DFT results

Interstitial Mo (Moᵢ) in cubic diamond (C) was studied in G₀W₀@r2SCAN + r2SCAN relaxation energies (remark: a lower state may be missing; not converged with the cell's size; less sure for a partly filled d or f shell; the host's gap may be too narrow; not checked against measurements), where its charge-state transition level (0/1+) referenced to the VBM equals 1.10 eV and its acceptor ionization energy (1-/0) equals 5.22 eV.

The reaction N-H* + Ru(EtCp)2 → N-Ru(EtCp)* + EtCpH (Ru(EtCp)2 = bis(ethylcyclopentadienyl)ruthenium) at a full inhibitor layer of 2,2,6,6-tetramethyl-3,5-heptanedione (enol) (bound by Hthd + NH2* → C11H19O2* + NH3; 1.7 per nm²) on non-crystalline Si₃N₄ with 4.3 surface NH₂ and 4.3 surface NH per square nanometer (1.16 nm² cell, gas at 10 Pa) was studied in transition-state theory on optB88-vdW//r2SCAN+rVV10 (remark: not checked against measurements; from a constrained structure, not a true saddle; its edge-sharing tetrahedra may be unusually reactive; one patch of a glass that a learned potential made; the slab has a lower form; with estimated vibrations), where its Arrhenius Ea of the reaction from the adsorbed state at 250 °C equals 8.23 eV, its base-10 logarithm of the unimolecular rate constant from the adsorbed state in s⁻¹ at 250 °C equals -66.3 and its log10 γ (γ = reaction probability per collision) at 250 °C equals -75.3.

Within DLPNO-CCSD(T)/CBS//B3LYP-D4 plus ωB97M-V/SMD solvation, the wet-etch step in which aqueous HF breaks the Si-N bond of SiH₂(NH₂)-NHSiH₃ (a cluster representing high-hydrogen-content nitride or polysilazane) (3 further explicit waters, etchant at 1 mol/L, associative path) (remark: this method missed its lab check) is found to have a complexation free energy at 25 °C (reactant complex minus separated reactants) of 14.9 kJ/mol, a free energy of the Si–F bond-forming transition state TS1 relative to the isolated reactants at 25 °C of 22.0 kJ/mol, a ΔG for forming the first intermediate, an adduct, from the separate reactants at 25 °C of -42.1 kJ/mol, a Gibbs energy at 25 °C of the 2nd TS (Si–O bond formation, 2 hydrogen transfers) minus that of the separated reactants of 28.6 kJ/mol, a free energy of intermediate 2 (an adduct) with respect to the isolated reactants at 25 °C of -41.8 kJ/mol and a product-complex free energy at 25 °C, referenced to the free reactants of -69.2 kJ/mol.

Within rev-vdW-DF2, MoO2Br2 adsorbed on Mo(110) is found to have a shortest bond from adsorbate Mo to surface Mo of 2.44 Å, a nearest surface Mo distance from adsorbate Br of 2.76 Å, a nearest surface Mo distance from adsorbate O of 2.05 Å, a r_max(Mo–Br), adsorbate-internal bonds of 2.84 Å and a r_max(Mo–O), adsorbate-internal bonds of 2.15 Å.

Within RPBE on r2SCAN geometries, an extra Ru atom in amorphous Ir45Ta55 (relaxed from the largest voids, mean over sites) (remark: not checked against measurements; a learned potential made the glass) is found to have an E_sol (ref. bulk Ru) of -0.04 eV and a saddle-point solution energy of the lowest-barrier hop vs. bulk Ru of 1.34 eV.

A P dopant on an O site (PO) in low quartz (SiO₂) (net spin 1 μB at charge 0 and 0 μB at charge -1) was studied in hybrid DFT (HSE06), where its acceptor ionization energy (1-/0) equals 4.92 eV and its charge-state transition level (1-/0) under the CBM equals 2.91 eV.

an isolated pair of neutral Br and W atoms (lowest electronic state found, head-on collision, by centre-of-mass energy) was studied in scalar-relativistic r2SCAN (remark: not checked against measurements; lacks spin-orbit coupling, which matters here), where its minimum interatomic separation R_min in a collision at 1 eV equals 1.865 Å, its minimum interatomic separation R_min in a collision at 3 eV equals 1.797 Å, its minimum interatomic separation R_min in a collision at 10 eV equals 1.643 Å, its minimum interatomic separation R_min in a collision at 30 eV equals 1.433 Å and its minimum interatomic separation R_min in a collision at 100 eV equals 1.166 Å.

Within harmonic transition-state theory on r2SCAN+rVV10//rev-vdW-DF2, the reaction CH2CNCH2* → CH2CN* + CH2* on Si-terminated IrSi(011) (axes b < a < c) (remark: the same calculation in rev-vdW-DF2 missed its lab check on barriers) is found to have a base-10 logarithm of the forward reaction rate constant in s⁻¹ at 200 °C of 4.7, a base-10 logarithm of the forward reaction rate constant in s⁻¹ at 300 °C of 6.3, a base-10 logarithm of the forward reaction rate constant in s⁻¹ at 400 °C of 7.5 and a log10 kb (s⁻¹ per site, unit coverages) at 300 °C of 0.7.

An In atom (bonded to 5 O; to 6 O without the defect; 2.29 Å from the defect) at an O vacancy (charge +2; the missing O was bonded to 2 In and 2 Zn; nearest metals Zn at 2.2 Å, In at 2.3 Å, In at 2.4 Å, Zn at 2.5 Å and Zn at 3.4 Å) in amorphous InGaZnO4 was studied in DFT (r2SCAN) (remark: not checked against measurements; a learned potential made the glass; without the cell's charged background, about 0.2 eV higher per unit of positive charge; with the core hole its sign may differ), where its initial-state In 1s core-level binding energy shift relative to the In average in the defect-free film equals 0.07 eV and its initial-state contribution to the In 1s binding energy shift, referenced to the same atom with no defect present equals 0.33 eV.

Within HSE06 (relaxed in HSE06), interstitial O in amorphous In-Ga-Zn oxide (In:Ga:Zn = 4:1:1) (at a site where it rests at charge 0 as a peroxide ion, with O bonded to Ga at 1.94 Å, Zn at 2.11 Å, In at 2.47 Å, and O bonded to In at 2.25 Å, In at 2.29 Å, Fermi level at the conduction band minimum, against ½O2) (remark: a learned potential made the glass; not checked against measurements, and a related check on crystals missed; one site in one model) is found to have an E_f (q = 0) of 0.99 eV, an E_f (q = -1) of 0.17 eV and an E_f (q = -2) of -0.49 eV.

One impact of a neutral 15 eV Ar atom on two-dimensional MoS₂ monolayer (incident along the normal, aimed at a point 0.1 Å from the highest Mo atom, on a line that passes 1.77 Å from S at the top and 1.80 Å from S at the top, slab at 0 K, at the moment of the greatest force on the projectile) was studied in r2SCAN+rVV10 on r2SCAN geometries (remark: not checked against measurements; one trajectory, not a mean), where its potential energy V (zero for the slab at rest with the projectile far away) equals 8.84 eV.

an isolated system of one neutral yttrium atom and one neutral cesium atom (lowest electronic state found, relative to the separate atoms) was studied in scalar-relativistic MP2 (remark: not checked against measurements), where its pair potential V(r) at r = 3 Å equals 0.580 eV and its pair potential V(r) at r = 3.25 Å equals 0.385 eV.

the gas-phase reaction Ni(Me-amd)2 → Ni(Me-amd) + Me-amd (Me-amd: N,N'-dimethylacetamidinato) was studied in a collision-limit estimate on ωB97M(2)//PBE0-D3(BJ) (remark: not checked against measurements), where its upper-limit estimate of log10(k∞ / s⁻¹) at T = 200 °C equals -22.1, its upper-limit estimate of log10(k∞ / s⁻¹) at T = 300 °C equals -14.5 and its upper-limit estimate of log10(k∞ / s⁻¹) at T = 400 °C equals -9.1.

SiCl4 adsorbed on fluorinated bixbyite Y2O3(111), with 3.1 bridging F per nm² (coverage 0.52 per nm², intact) was studied in rev-vdW-DF2//r2SCAN+rVV10 (remark: not checked against measurements; at best metastable, as a reacted form is lower in r2SCAN+rVV10), where its binding energy to the surface (negative if bound) equals -1.36 eV.

A F dopant on an As site (FAs) in CuAu-ordered AlGaAs₂ in P4̄m2 (an ordered alloy) was studied in DD-RSH-CAM, where its minimum F–Al interatomic distance in charge state +2 equals 1.88 Å, its off-center distance of the F dopant, charge state +2 equals 0.93 Å, its minimum F–Al interatomic distance in charge state 0 equals 1.85 Å, its off-center distance of the F dopant, charge state 0 equals 1.30 Å, its minimum F–Al interatomic distance in charge state -2 equals 1.75 Å and its off-center distance of the F dopant, charge state -2 equals 1.39 Å.

Within scalar-relativistic CCSD(T), an isolated pair of neutral Ne and Rh atoms (lowest electronic state found, classical scattering by the repulsive part of the potential, by centre-of-mass energy) (remark: not checked against measurements; less sure, as one determinant describes the pair poorly) is found to have a diffusion cross section at 100 eV of 3.15 Å², a diffusion cross section at 300 eV of 1.84 Å², a diffusion cross section at 1000 eV of 0.925 Å² and a diffusion cross section at 3000 eV of 0.436 Å².